Simulation summary

1. ordered Mg₀.₇₅Hg₀.₂₅O (Cmmm), hole carriers: HSE06 with spin–orbit coupling highest power factor over relaxation time (300 K) 16 ×10¹⁰ W/(m K² s), highest power factor over relaxation time (600 K) 33 ×10¹⁰ W/(m K² s), highest power factor over relaxation time (900 K) 58 ×10¹⁰ W/(m K² s)
2. NaNb₃O₈ (Ibam), hole carriers: HSE06 with spin–orbit coupling highest power factor over relaxation time (300 K) 21 ×10¹⁰ W/(m K² s), highest power factor over relaxation time (600 K) 36 ×10¹⁰ W/(m K² s), highest power factor over relaxation time (900 K) 46 ×10¹⁰ W/(m K² s)
3. La₃RuI₃ (P2₁/m), conduction electrons: r²SCAN with spin–orbit coupling (remark: The undoped crystal's own electrons and holes change the coefficient by 10 μV/K or more up to 10²⁰ per cm³ at 300 K, up to 10²¹ at 600 K and up to 10²¹ at 900 K, and the second set's often at heavier doping and lower temperature too. Those values, of which some even have their sign reversed, hang on the overlap, and on giving electrons and holes the same relaxation time. r2SCAN can close a real gap. HSE06 gives these bands a gap of 0.14 eV) highest power factor over relaxation time (300 K) 12 ×10¹⁰ W/(m K² s), highest power factor over relaxation time (600 K) 7.5 ×10¹⁰ W/(m K² s), highest power factor over relaxation time (900 K) 2.2 ×10¹⁰ W/(m K² s)
4. Zr₃Pd₄Bi₂Sb₂ (I4̄2m), conduction electrons: HSE06 with spin–orbit coupling highest power factor over relaxation time (with a coefficient of at least 100 microvolt per K, 300 K) 2.5 ×10¹⁰ W/(m K² s), highest power factor over relaxation time (with a coefficient of at least 100 microvolt per K, 600 K) 36 ×10¹⁰ W/(m K² s)
5. Ho₂O₂(CN₂) (P3̄m1), conduction electrons: r²SCAN with spin–orbit coupling highest power factor over relaxation time (300 K) 5.2 ×10¹⁰ W/(m K² s), highest power factor over relaxation time (600 K) 17 ×10¹⁰ W/(m K² s), highest power factor over relaxation time (900 K) 31 ×10¹⁰ W/(m K² s)
6. Ca₇NbSi₂N₉ (P2₁/m), hole carriers: r²SCAN with spin–orbit coupling highest power factor over relaxation time (300 K) 10 ×10¹⁰ W/(m K² s), highest power factor over relaxation time (600 K) 19 ×10¹⁰ W/(m K² s), highest power factor over relaxation time (900 K) 21 ×10¹⁰ W/(m K² s)
7. low-temperature monoclinic BaBiO₃ (P2₁/c), hole carriers: r²SCAN with spin–orbit coupling (remark: The undoped crystal's own electrons and holes change the coefficient by 10 μV/K or more up to 10¹⁸ per cm³ at 300 K, up to 10²⁰ at 600 K and up to 10²⁰ at 900 K, and the second set's often at heavier doping and lower temperature too. Those values, of which some even have their sign reversed, hang on the gap, and on giving electrons and holes the same relaxation time. r2SCAN usually makes a gap too narrow. HSE06 gives these bands a gap of 0.60 eV) highest power factor over relaxation time (300 K) 30 ×10¹⁰ W/(m K² s), highest power factor over relaxation time (600 K) 58 ×10¹⁰ W/(m K² s), highest power factor over relaxation time (900 K) 76 ×10¹⁰ W/(m K² s)
8. Ag2MgSiTe4 (I-42m), holes: HSE06 with spin–orbit coupling highest power factor over relaxation time (300 K) 8.8 ×10¹⁰ W/(m K² s), highest power factor over relaxation time (600 K) 27 ×10¹⁰ W/(m K² s), highest power factor over relaxation time (900 K) 46 ×10¹⁰ W/(m K² s)